{"compound": "h-boron nitride", "space_group": "P63/mmc, no. 194", "system": "missing N atom adjacent to an Al substitutional on B, at the measured lattice, charge 0, spin 1/2, about C2 symmetry, nucleus: B with 2 N at 1.43 Å, with the most spin, mean of 2 alike", "method": "r2SCAN on HSE06 geometries", "quadrupole coupling eQVzz/h of ¹¹B [MHz]": 3.73, "net spin on the atom (in its Voronoi cell) [electrons]": 0.339}